Computed values

tantalum niobium carbide TaNbC₂ (R3̄m), (0001) plane strained biaxially by +1.2% by PBE -> relative change in the (0001) interplanar spacing -0.844 %